We ran HSE06 on titanium substituting for gallium complexed with germanium substituting for gallium in beta-gallia (space group C2/m, No. 12) (charge +1, spin 1/2, on the Ga site with 4 O at a mean 1.84 Å and the Ga site with 6 O at a mean 2.00 Å, about C1 symmetry, nucleus: Ga with 4 O at 1.82 to 1.88 Å, 3.32 Å from the atom with the most spin) (remark: rough, as it's sensitive to the k-mesh; the isotropic part lacks core polarization) and found that its isotropic ⁶⁹Ga hyperfine coupling a is 44.4 MHz and its axial ⁶⁹Ga hyperfine coupling b (A∥ = a + 2b) is 1.32 MHz.